Computed values

fcc Cu Σ9 (114)[11̄0] symmetrical tilt grain boundary containing Cl, boundary loaded with 0.92 solute atoms per nm² | RPBE (remark: the same calculation in r2SCAN missed its lab check; a lower structure may exist) | impurity segregation energy at its preferred segregation site, relative to its preferred site in bulk copper (negative if bound): -0.49 eV